Simulation summary

rVV10 gives hexagonal RhRu₆Pt (P-6m2) (lattice fixed to that of RhCo₆Pt) an electronic density of states near the Fermi level (within about 0.2 eV) of 0.788 states/eV per atom.